YBO3 (R-3c), temperature: 300 by DFT-HSE06 => c-axis lattice thermal conductivity at room temperature from the Boltzmann transport equation with HSE06 7.71 W m⁻¹ K⁻¹